Computed values

## cubic Mg2Cu in Fm-3m, cubic, in the unit cell of Mg2Ni
r2SCAN results
average nearest-neighbor distance: 2.635 Å
mean distance between the copper site and the 8 closest atoms: 2.635 Å

## rhombohedral MgPb3Se2Te2 in R3m, rhombohedral, (10-10) biaxial strain, ε_∥ = -3%, ε_⊥ = 0
HSE06 results
average nearest-neighbor distance: 2.952 Å
distance from lead to the closest atom in its first coordination shell: 2.983 Å
largest Pb–ligand distance in the first coordination shell: 3.187 Å

## tetragonal AgMg5 in I4/mcm, tetragonal, in the unit cell of AgCd5
PBEsol results
average nearest-neighbor distance: 2.800 Å
mean distance between the Mg site and its first-shell neighbors: 3.003 Å

## monoclinic Si4H8N2S2 in C2/c, monoclinic, (100) biaxial strain, ε_∥ = -3%, ε_⊥ = 0
r2SCAN+rVV10 results
average nearest-neighbor distance: 1.561 Å
distance from nitrogen to the closest atom in its first coordination shell: 1.467 Å
largest N–ligand distance in the first coordination shell: 1.467 Å

## Sn3S3Se2Te in P3m1, +1.6% biaxial strain in the (0001) plane, other dimensions held
r2SCAN+D3(BJ) results
average nearest-neighbor distance: 2.686 Å
distance from tellurium to the closest atom in its first coordination shell: 2.899 Å
largest Te–ligand distance in the first coordination shell: 2.899 Å

## TaAsSe in Immm, on the lattice of TaAsTe
r2SCAN results
average nearest-neighbor distance: 2.718 Å
mean distance between the selenium site and the 4 closest atoms: 2.877 Å

## rhombohedral La2AlInO6 in R-3, rhombohedral, in the unit cell of La2ScAlO6
r2SCAN results
average nearest-neighbor distance: 2.011 Å
mean distance between the indium site and the 6 closest atoms: 2.120 Å

## trigonal Sn2ZnCdTe4 in P3m1, trigonal, (0001) biaxial strain, ε_∥ = +2%, ε_⊥ = 0
r2SCAN+rVV10 results
average nearest-neighbor distance: 2.793 Å
distance from tellurium to the closest atom in its first coordination shell: 2.635 Å
largest Te–ligand distance in the first coordination shell: 2.966 Å